First-principles data

| Formula | Case | Method | net Bader charge of the adsorbate [e] | Δφ upon adsorption [eV] |
|---|---|---|---|---|
| BuNH2 adsorbed on Ru(0001), with a full layer of H in fcc hollows | coverage 0.99 per nm², intact | r2SCAN+rVV10 | 0.14 | -1.06 |